- low-density a-SiO₂ with one extra Ni atom, for q = +2, averaged over cells with only the lowest-energy site of each counted: DFT-r2SCAN (remark: this method missed its lab check; the glass is a bond-switching model) first-neighbour distance of the Ni atom 1.98 Å